Simulation summary

ordered Mg0.2Zn0.8O (R3m), oxygen-site nitrogen (NO) (site 2 of 5), 1 of 20 replaced
functional: DFT-LDA
remark: doubtful: it includes the strain energy of another functional's geometry
substitution energy: 4.30 eV

SrCu2SiS4 (I-42m), silicon-site germanium (GeSi), 1 of 4 replaced
functional: DFT-LDA
remark: doubtful: it includes the strain energy of another functional's geometry
substitution energy: 1.12 eV

Pd5ZnP (P4/mmm), phosphorus-site sulfur (SP), 1 of 4 replaced
functional: PET-OMat-S (machine-learned potential)
substitution energy: 1.30 eV

AuCu2NiSn2 (C2/m), (1 0 0) face, 6.5 Å thick film
functional: vdW-DF2
work function: 4.65 eV

BaRh2In (R-3m), (10-10) face, 5.3 Å thick film
functional: HSE06 hybrid DFT
work function: 2.61 eV

Ni2CuAl3 (P2_1/m), neutral copper-site vacancy (VCu), 24-atom cell, μ_i = μ_i(pure element)
functional: GGA-PBEsol
defect formation energy: 0.35 eV

Ti3C2O (C2/m), titanium-site tin (SnTi) (site 1 of 2), 1 of 18 replaced
functional: r2SCAN+SOC
density of states within about 0.4 eV of the Fermi level: 0.332 states/eV per atom

MgLaPd (P-62m), neutral lanthanum on the magnesium site (LaMg), 27-atom simulation cell
functional: GGA-PBEsol
density of states within about 0.4 eV of the Fermi level: 0.762 states/eV per atom